DFT results

HSE06 on r2SCAN+rVV10 geometries run on freestanding (100)-oriented Hf₀.₅Zr₀.₅O₂ thin film 6 cation layers thick, cut from the ferroelectric orthorhombic Pca2_1 phase, polar axis along c, alternating Hf and Zr planes, 2 HCl adsorbed per 26 Å² surface cell on each side (remark: not checked against measurements; sensitive to the arrangement of H) finished: vacuum level of the positively polarized surface relative to the negatively polarized surface = -0.25 eV, ionisation potential shift relative to the clean slab (measured from the bulk valence band maximum, averaged over the two faces) = 0.94 eV
r2SCAN+rVV10 run on a free-standing (011) film of 7 cation layers cut from polar orthorhombic (Pca21) HfO2, polar axis c, bare (remark: not checked against measurements; it may have no barrier to the lower form; only metastable) finished: vacuum level of the positively polarized surface relative to the negatively polarized surface = -2.06 eV
r2SCAN+rVV10 run on freestanding (011)-oriented ZrO₂ thin film 6 cation layers thick, cut from the ferroelectric orthorhombic Pca2_1 phase, c-axis polarization, 38 Å² cell, 3 H₂O added to each surface, 1 H⁺ relocated from the positively poled to the negatively poled surface (remark: not checked against measurements; sensitive to the arrangement of H) finished: vacuum level of the positively polarized surface relative to the negatively polarized surface = 0.28 eV